DFT results

Formula & Symmetry & Method & Energy gain of the most stable spin configuration, collinear or otherwise, over ferromagnetic alignment [meV per magnetic atom] \\
\hline
Li2AcV2O6 & P4/mmm & r2SCAN meta-GGA & 36 \\
Mn3CrO6 & Ia-3 & r2SCAN+U & 1 \\